First-principles data

* MgGaF5 [P-1]: hybrid DFT (HSE06) calculated band-gap energy 6.8 eV
* Ga₂Co₃Mn [#164]: DFT (PBEsol) formation energy -0.3 eV atom⁻¹
* FeCoSi [P63/mmc], on the lattice of FeCoGa: DFT (PBEsol) net magnetic moment μ 0.8 μ_B/atom
* CuNi₂Ca₂ [#71]: DFT (PBEsol) lattice constant a 4.157 Å, lattice constant b 4.991 Å, unit-cell parameter c 8.563 Å, density 4.881 g/cm^3, ⟨dNN⟩ 2.618 Å
* PdAuMn [#107]: PET-OMat-S (machine-learned potential) (remark: not the ground state) average volume per atom 16 Å3/atom
* AlScLi₂O₄ [#166]: DFT (r2SCAN) conduction-band effective mass 0.60 mₑ
* ordered ZnSn₀.₅Si₀.₅P₂ [#82]: DFT (PBEsol) calculated smallest valence-to-conduction band gap at the same k-point 1.397 eV
* LaClAt2 [R3m]: HSE06+D3 average volume per atom 40 Å3/atom
* CaTa2O6 [P4/mmm]: WC calculated smallest valence-to-conduction band gap at the same k-point 2.755 eV
* Ba2In7Sn [P-4m2]: PET-MAD-S 1.6 (machine-learned potential) average volume per atom 30 Å3/atom
* Zr2Mo2C3 [R-3m]: hybrid DFT (HSE06) near-Fermi-level density of states (DOS, window half-width ≈ 0.2 eV) 0.374 states/eV per atom
* Sn₂TiSe₆ [#148]: rev-vdW-DF2 near-Fermi-level density of states (DOS, window half-width ≈ 0.2 eV) 0.474 states/eV per atom
* PbB₂Te₄ [#97]: TASK directional harmonic mean hole mass ⟨1/mh*⟩⁻¹ 0.352 mₑ
* ZnCuCoTi [#216]: hybrid DFT (HSE06) bulk modulus B0 134 GPa
* KRbS₅ [#8], lattice parameters set to RbKSe₅ values: DFT (PBEsol) conduction-band effective mass 1.39 mₑ
* ZnCu₃Mg₂O₆ [#6]: DFT (LDA) (remark: doubtful: it includes the strain energy of another functional's geometry) formation energy -1.8 eV atom⁻¹